First-principles data

Within HISS, Si_Al near the a-Al2O3/a-SiO2 interface (d = 1.7 Å from interface 2 into a-Al2O3, local coordination 4 × O) (remark: one site in one model; a metastable level in HSE06; includes a wider rearrangement of the stack; not converged with the cell's size; an unsure charge correction; the same calculation in HSE06 missed its lab check) is found to have a transition level above valence band of amorphous Al2O3 (0/-1) of 4.38 eV.